AlCl3 on AlN(0001) covered by F at three-quarters of a monolayer, counted per top Al atom, coverage 1.00 per nm², intact
functional: rev-vdW-DF2//r2SCAN+rVV10
remark: not checked against measurements; partly dissociated, with a bond stretched by over 18%; the slab has an unscreened polarization field; at best metastable, as a reacted form is lower in r2SCAN+rVV10; a bond of the surface opens
binding energy relative to ½ Al2Cl6 (negative = more stable than ½ Al2Cl6): -2.57 eV

gaseous CoHF⁻, anion of: fluorohydridocobalt
functional: ωB97M-V//ωB97X-D3(BJ)
spin multiplicity of the lowest electronic state: 3

O vacancy plus added NH near the interface between amorphous HfO2 and the amorphous InGaZn4O7 beneath it, 0.2 Å into the amorphous HfO2 from interface 1
functional: HSE06
remark: one site in one model; the defect moves or rebonds away from this site; a lower structure may be missing; the passivant doesn't stay bonded at the defect; includes a wider rearrangement of the stack; not checked against measurements
energy released on binding a free NH radical with the Fermi level at the top of the amorphous InGaZn4O7 valence band: 4.09 eV
binding energy with respect to the gas-phase NH radical (positive when bound) for a Fermi level in the middle of the amorphous InGaZn4O7 band gap: 1.79 eV

splitting of the silicon–nitrogen bond of Si(OH)2-NH in the Si(OH)2NH(SiH2NH)2 ring, a molecular model of silicon nitride, through H3O⁺-mediated acid hydrolysis in water, 3 further explicit waters, etchant at 1 mol/L, associative path
functional: ωB97M-V/SMD//B3LYP-D4
remark: this method missed its lab check
Eel(reactant complex) − Eel(separated reactants): -59.7 kJ mol⁻¹
ΔE‡_el (separated reactants → TS1, Si-O bond formation): -45.8 kJ mol⁻¹
first-intermediate (adduct) electronic energy relative to the free reactants: -61.8 kJ mol⁻¹
ΔE(TS2, 2 H transfers) relative to separated reactants: -41.2 kJ mol⁻¹
INT2 (adduct) electronic energy relative to infinitely separated reactants: -43.3 kJ mol⁻¹
third-step (Si–N bond scission) transition-state electronic energy relative to the reactants at infinite separation: -42.8 kJ mol⁻¹